Computed values

crystal  functional  remark  result
rhombohedral NaTmS2 (0001) on hexagonal BN (0001)  r2SCAN+rVV10  -  work of separation 0.30 J/m²; shortest distance across 2.69 Å; interface dipole -0.07 eV
WC-type ZrTe (10-10) on orthorhombic V2MoO8 (010)  r2SCAN+rVV10  this method failed a lab check: work of separation  work of separation 0.48 J/m²